DFT results

## 4H-SiC in P63mc, N on C's site next to a vacancy of Si, 4H polytype, charge 0, spin 3/2, on the hexagonal site of C and the quasi-cubic site of Si, about Cs symmetry
DD-PBE0 on HSE06 geometries results
remark: such values missed their lab check; a state with opposed spins is lower; not HSE06's ground state; not corrected for spin contamination; values under 150 MHz may be the supercell's
zero-field splitting D (spin-spin part only): 1263 MHz
size of the zero-field splitting E (spin-spin part only): 37 MHz